Simulation summary

## ZrTaIr2 [P4/mmm], neutral Zr-on-Ta antisite, 32-atom cell
DFT-HSE06 results
DOS near E_F (about ±0.4 eV): 0.540 states/eV per atom

## Al1 C2 Nb2 W1 [P63mc], neutral Al-on-W antisite defect (Al(W)), 48-atom supercell
HSE12s results
DOS near E_F (about ±0.4 eV): 0.296 states/eV per atom